Within r²SCAN, the Sn atom at the [1-210]-axis symmetric tilt grain boundary on the (10-11) plane of hcp Ru (substitutional at a Ru site 1.9 Å from the GB plane, one solute per 0.66 nm²) (remark: this method missed its lab check) is found to have a segregation energy from a substitutional site in bulk Ru (negative if bound) of -0.11 eV.